When Cd2STe (P3m1) (+1% uniaxial strain along [11-20], other dimensions held) is calculated with PBEsol, the calculated E_gap is 0.0 eV.